DFT results

Calculations on the reaction Si-C + HBr → Si-Br + H-C of one molecule with one Si-C bond in hydrogenated amorphous silicon carbide (a-SiC:H, 42 at.% H, Si$_{40}$C$_{44}$H$_{60}$ cell) (at one 1.9 Å bond picked for a low transition state, with the attacked Si bonded to 4 C, and the leaving C to 4 Si at angles of 84°, 104° and 136° to the bond) with transition-state theory on r2SCAN+rVV10 (remark: not checked against measurements; the glass is a bond-switching model; may be several orders of magnitude too high; the highest of 2 saddles; rough, as the saddle's unstable mode wasn't resolved; no tunnelling or back reaction) yield a log10 per-bond rate (s⁻¹, equilibrated with 1 bar of gas, 25 °C) of -5.3.